Q: What does PBE+D3(BJ) give for a sheet of InSbTe3 (R3m) (2 layers)?
A: The vacuum work function is 4.47 eV.

Q: What does HSE give for a freestanding sheet of VSe<sub>2</sub> (biaxially strained in-plane by +1.5%) (remark: not the ground state; doubtful: this k-mesh is coarse for a metal)?
A: The vacuum work function is 4.74 eV.

Q: What does DFT-LDA give for the (111) surface plane of fluorite-type CoSi<sub>2</sub> (9.3 Å thin film)?
A: The vacuum work function is 5.35 eV.
In the lab, CoSi2 (Fm-3m) shows a work function of 4.55 eV (polycrystal).

Task: estimate the GGA-PBE result for the (100) surface plane of tetragonal SnSb (P4/mmm, tetragonal) (9.3 Å thin film).
Answer: vacuum work function 4.11 eV

Task: estimate the GGA-PBEsol result for a neutral antimony monovacancy (V<sub>Sb</sub>) in a sheet of BiSbTe<sub>3</sub> (periodic cell with 20 atoms) (remark: doubtful: the cell, or its vacuum, may be too small for this result).
Answer: vacuum work function 5.11 eV

Q: What does r2SCAN+rVV10 give for the (010) surface plane of C54 TiGe<sub>2</sub> (Fddd, orthorhombic) (8.5 Å thin film)?
A: The vacuum work function is 4.55 eV.

Q: What does WC give for the (001) surface plane of TiN (10.6 Å thin film)?
A: The vacuum work function is 2.96 eV.
When TiN (Fm-3m) is measured, the work function is 4.5 eV (approximate value).

Q: What does GGA-PBEsol give for the (010) surface plane of orthorhombic TaWGe<sub>2</sub>Si<sub>2</sub> (Amm2, orthorhombic) (7.0 Å thin film)?
A: The vacuum work function is 4.40 eV.

Q: What does DFT-LDA give for a (100) slab of WMoSi<sub>4</sub> (~8 Å thick ({001} of the parent tetragonal lattice), outermost Si replaced by As)?
A: The vacuum work function is 5.03 eV.

Q: What does GGA-PBE give for the (110) surface plane of cubic LiCa<sub>2</sub>Mg (Fm-3m, cubic) (8.4 Å thin film)?
A: The vacuum work function is 2.91 eV.

Task: estimate the GGA-PBE result for the (0001) surface plane of trigonal Re<sub>2</sub>Cr (P-3m1, trigonal) (19.7 Å thin film) (remark: doubtful).
Answer: vacuum work function 5.03 eV

Task: estimate the GGA-PBE result for a (100) film of Fe2Ni3 (about 7 Å thick ({211} on the underlying cubic axes), with Co for the outermost Ni).
Answer: vacuum work function 4.43 eV

Task: estimate the PW91 result for the (110) surface plane of CsCl-type LiAg (4.4 Å thin film).
Answer: vacuum work function 3.37 eV

Task: estimate the GGA-PBEsol result for the (010) surface plane of orthorhombic HfTi<sub>3</sub>N<sub>2</sub> (Amm2, orthorhombic) (13.9 Å thin film).
Answer: vacuum work function 3.61 eV

Task: estimate the GGA-PBEsol result for a freestanding sheet of YCl.
Answer: vacuum work function 4.74 eV

Q: What does GGA-PBEsol give for the (010) surface plane of orthorhombic Nb<sub>2</sub>AsP (Imm2, orthorhombic) (6.9 Å thin film)?
A: The vacuum work function is 4.67 eV.

Q: What does optB88-vdW give for the (010) surface plane of orthorhombic HfZr<sub>2</sub>TiN<sub>2</sub> (Amm2, orthorhombic) (11.4 Å thin film)?
A: The vacuum work function is 2.80 eV.

Q: What does RPBE give for the (100) surface plane of orthorhombic PtSi (Pnma, orthorhombic) (8.5 Å thin film)?
A: The vacuum work function is 4.88 eV.
In experiments on PtSi (Pnma), the work function is 5.4 eV (approximate mid-value of reported values).

Q: What does GGA-PBE give for the (11-20) surface plane of rhombohedral HfZrC<sub>2</sub> (R-3m, rhombohedral) (4.9 Å thin film)?
A: The vacuum work function is 3.57 eV.

Task: estimate the GGA-PBEsol result for the (11-20) surface of rhombohedral Sb (R-3m) (15.1 Å film).
Answer: vacuum work function 4.40 eV
Measurements on Sb (rhombohedral, R-3m) find a work function of 4.55 eV.

Q: What does GGA-PBE give for the (001) surface plane of tetragonal Fe<sub>4</sub>Ni (I4/mmm, tetragonal) (7.1 Å thin film)?
A: The vacuum work function is 3.81 eV.

Q: What does GGA-PBE give for the (001) surface plane of α-SrSi<sub>2</sub> (4.9 Å thin film)?
A: The vacuum work function is 3.33 eV.

Task: estimate the GGA-PBE result for the (111) surface plane of Mo (5.4 Å thin film).
Answer: vacuum work function 4.00 eV
In the lab, it shows a work function of 4.55 eV (bcc, single crystal, (111) face).

Q: What does GGA-PBEsol give for the (100) surface plane of tetragonal LaIrSi<sub>3</sub> (I4mm, tetragonal) (6.4 Å thin film)?
A: The vacuum work function is 4.08 eV.